Calculated properties

[r2SCAN] Cd2MgZn3S6 in Pm, #6 (remark: doubtful: it includes the strain energy of another functional's geometry): formation energy referenced to the R3m phases of CdZn2S3 and CdMg2S3 = 4.901 meV/atom